hydroxylated monoclinic HfO2(001), with 7.6 bridging OH per nm², recoil ejection of O from the surface, kick along the outward normal to the O atom, which has 3 O-Hf bonds to the surface and lies 2.22 Å below the highest atom, 1.06 nm² cell at 0 K
functional: RPBE on r²SCAN geometries
remark: not checked against measurements
vertical dissociation energy for removing a neutral oxygen atom at fixed geometry: 9.08 eV

W_Ga with added H near the a-HfO2/a-InGaZnO4 interface, 1.4 Å from interface 1 on the amorphous InGaZnO4 side
functional: TASK
remark: one site in one model; one charge is only metastable; the glass itself may hold the carrier; includes a wider rearrangement of the stack; not checked against measurements
+2/+1 trap level above the valence band edge of amorphous InGaZnO4: 3.33 eV
+2/0 trap level above the valence band edge of amorphous InGaZnO4: 3.20 eV

gallium zinc oxide (amorphous, 1 Ga per 5 Zn), Zn atom (bonded to 4 O; 3.04 Å from the defect) at interstitial H (charge -1; as H on metal; nearest metals Zn at 1.7 Å, Zn at 2.0 Å, Zn at 2.4 Å, Zn at 2.5 Å and Zn at 2.9 Å)
functional: HSE06 on r²SCAN geometries
remark: such values missed their lab check; a learned potential made the glass; usually not the lowest form at this charge; the sign means little, as η is near 1
⁶⁷Zn quadrupole coupling constant (C_Q): -22.2 MHz

zinc-blende InP (F-43m), B on In's site next to interstitial H, charge 0, spin 1/2, about C3v symmetry, nucleus: In with 4 P at 2.55 to 2.58 Å, 6.67 Å from the atom with the most spin, mean of 3 alike
functional: r²SCAN on HSE06 geometries
remark: this charge is never the stable one
Voronoi spin population of the atom: 0.009 electrons